{"compound": "NbTa3As4", "space_group": "C2", "method": "PBEsol", "ΔEf [eV per atom]": -0.6}
{"compound": "RhCa2Si", "space_group": "Amm2", "method": "RPA@r²SCAN", "ΔEf [eV per atom]": -0.5}
{"compound": "Rb2SrCd2S4", "space_group": "C2/m", "method": "r²SCAN+D3(BJ)-ATM", "remark": "doubtful: it includes the strain energy of another functional's geometry", "ΔEf [eV per atom]": -1.4}
{"compound": "AlTi2C", "space_group": "R-3m", "method": "OFR2", "ΔEf [eV per atom]": -0.8}
{"compound": "In3AlN2SbP", "space_group": "Cm", "method": "optB88-vdW", "remark": "doubtful: it includes the strain energy of another functional's geometry", "ΔEf [eV per atom]": 0.0}
{"compound": "PtHfGe", "space_group": "Pnma", "method": "HSE06", "remark": "doubtful: it includes the strain energy of another functional's geometry", "ΔEf [eV per atom]": -1.1}
{"compound": "AlGa4In2P7", "space_group": "Imm2", "method": "PET-MAD-S 1.6 (machine-learned potential)", "ΔEf [eV per atom]": -0.5}
{"compound": "IrRuGe2", "space_group": "Pmc21", "method": "LDA", "ΔEf [eV per atom]": -0.3}
{"compound": "PdNb3", "space_group": "Pm-3n", "method": "PBEsol", "ΔEf [eV per atom]": -0.2}
{"compound": "In4AlPAs4", "space_group": "R3m", "method": "LDA", "ΔEf [eV per atom]": -0.2}
{"compound": "In3AlGaBAs6", "space_group": "Cm", "method": "r²SCAN+D3(BJ)", "ΔEf [eV per atom]": -0.2}
{"compound": "OsV2", "space_group": "P-3m1", "method": "SevenNet-l3i5 (machine-learned potential)", "ΔEf [eV per atom]": -0.3}
{"compound": "RuScCa2O6", "space_group": "Fm-3m", "method": "WC", "remark": "not the ground state; doubtful: it includes the strain energy of another functional's geometry", "ΔEf [eV per atom]": -2.7}
{"compound": "SnInCu", "space_group": "P21/m", "method": "optB86b-vdW", "remark": "doubtful: it includes the strain energy of another functional's geometry", "ΔEf [eV per atom]": 0.0}
{"compound": "Al3PtY2", "space_group": "R-3m", "method": "BEEF-vdW", "ΔEf [eV per atom]": -0.8}
{"compound": "ZnHgMg2Te4", "space_group": "P-4m2", "method": "MS2", "remark": "doubtful: it includes the strain energy of another functional's geometry", "ΔEf [eV per atom]": -0.6}